When substitutional chromium on the hafnium site in monoclinic HfO2 (space group P21/c, No. 14) (defect charge -1, spin magnetic moment 3 μB) is calculated with DFT-HSE06, the dNN(Cr–O) is 1.92 Å, the radial force constant of the shortest Cr–O pair is 7.3 eV/Å², the d(Cr–O) for the 2nd closest O atom is 1.93 Å, the Cr–O stretching force constant for the 2nd nearest O atom is 7.3 eV/Å², the Cr–O distance (3rd nearest O atom) is 2.03 Å and the Cr–O bond-stretching force constant k (3rd closest O atom) is 1.6 eV/Å².